DFT results

According to ωB97X-D3(BJ), gaseous TeO2Cl⁻ (singlet, anion of: chlorodioxotellurium) has a Te(center)–O(ligand) distance of 1.796 angstrom, a distance between Te and Cl of 2.488 angstrom, a Cl–Te–O angle of 101 ° and an O-Te-O bond angle of 108 °.

According to ωB97M-V/SMD//B3LYP-D4, the aqueous cleavage of the Si-N bond of Si(NH2)2F-NHSiH3 (a cluster model of silicon nitride) by water (helped by NH4⁺) (3 further explicit waters, etchant at 1 mol/L, associative path) (remark: this method missed its lab check) has a free energy of adduct intermediate IM3 with respect to the isolated reactants at 25 °C of -21.1 kJ mol⁻¹, a free energy of the H-transfer transition state TS4 relative to the isolated reactants at 25 °C of -9.5 kJ mol⁻¹, a Gibbs free energy of the fourth intermediate (adduct) relative to the separated reactants at 25 °C of -22.1 kJ mol⁻¹, a Gibbs energy of the fifth transition state relative to the separated reactants (Si-O forms and H transfer, 25 °C) of 3.3 kJ/mol, a free-energy difference at 25 °C (fifth intermediate, an adduct, minus separated reactants) of -36.0 kJ mol⁻¹ and a Gibbs energy of the sixth transition state relative to the separated reactants (2 H transfers, 25 °C) of -10.7 kJ/mol.

According to HSE06 hybrid DFT, oxygen vacancy with 2 incorporated fluorine atoms near the interface of amorphous HfO₂ on amorphous InGaZn₄O₇ (0.6 Å into the amorphous InGaZn4O7 from interface 1) (remark: one site in one model; a nearby site is lower; a lower state of another sort isn't counted; includes a wider rearrangement of the stack; a lower structure may be missing; not checked against measurements) has a total binding energy with respect to 2 isolated F atoms (positive = stable), Fermi level at the a-InGaZn₄O₇ valence band edge of 4.09 eV, an Eb relative to 2 free F atoms (positive if bound), EF at midgap of a-InGaZn₄O₇ of 6.56 eV and an energy required to remove 2 F as free atoms, with EF at the CBM of amorphous InGaZn₄O₇ of 9.04 eV.

According to HSE06-D3(BJ)//r2SCAN+rVV10, the reaction O-H* + AlMe2(OiPr) → O-AlMe(OiPr)* + CH4 (first ligand exchange) on hydroxylated monoclinic HfO2(001), with 7.6 bridging OH per nm² (1.06 nm² cell) has a lowest unoccupied orbital energy of the slab on the vacuum scale after the step, once any gaseous product has left of -1.37 eV.

According to r2SCAN+rVV10, the reaction RuO4 → RuO4* (in which the surface's Si-N bond parts) at a full inhibitor layer of butyltrihydroxysilane (bound by Si(nBu)(OH)3 + NH2* → SiC4H11O3* + NH3; 3.4 per nm²) on amorphous Si₃N₄, surface groups: 4.3 NH₂/nm² + 4.3 NH/nm² (1.16 nm² cell) (remark: not checked against measurements; a structure isn't fully relaxed; from a constrained structure, not a true saddle; its edge-sharing tetrahedra may be unusually reactive; its electronic state is in doubt; one patch of a glass that a learned potential made; the slab has a lower form) has a transition-state level, with the zero of energy at the separated reactants of 2.49 eV, a ΔE‡ (from the adsorbed state) of 2.93 eV and a ΔETS, inhibited minus uninhibited surface, each at its best site of 2.09 eV.

At the r2SCAN meta-GGA level, an O atom (bonded to 3 In; 1.65 Å from the defect) at an O vacancy holding two H (charge +2; as one H on metal and a hydroxyl; the missing O was bonded to 2 In, 1 Ga and 1 Zn; nearest metals Ga at 1.9 Å, Zn at 2.4 Å, In at 2.7 Å, In at 3.0 Å and In at 3.7 Å) in amorphous In-Ga-Zn-O (In:Ga:Zn = 3:2:1) (remark: not checked against measurements; a learned potential made the glass; without the cell's charged background, about 0.2 eV higher per unit of positive charge; with the core hole its sign may differ) shows a ΔEB(O 1s, initial state) with respect to the pristine-film O average of 0.14 eV and an O 1s binding energy shift in the initial-state approximation, relative to the same atom without the defect of 0.66 eV.

At the r2SCAN-D4//PBE0-D3(BJ) level, the gas-phase reaction SiH2(CH3)2 → SiH2CH3 + CH3 (remark: not checked against measurements) shows an enthalpy of reaction at 298 K of 347.4 kJ mol⁻¹.

According to r2SCAN meta-GGA, a free-standing 3.08 nm thick (100) film of Ir in Fm-3m (16 atomic layers, 300 K, current along [011], by projection on atomic spheres) has a fraction of the ballistic conductance carried by layer 1 from the top of 7.6 %, a fraction of the ballistic conductance carried by layer 2 from the top of 6.3 %, a fraction of the ballistic conductance carried by layer 3 from the top of 5.7 %, a fraction of the ballistic conductance carried by layer 4 from the top of 6.0 %, a fraction of the ballistic conductance carried by layer 5 from the top of 5.9 % and a fraction of the ballistic conductance carried by layer 6 from the top of 6.1 %.